First-principles data

## Sn1 Te2 in #166
DFT-LDA results
average DOS within approximately ±0.2 eV of the Fermi level: 0.550 states/eV per atom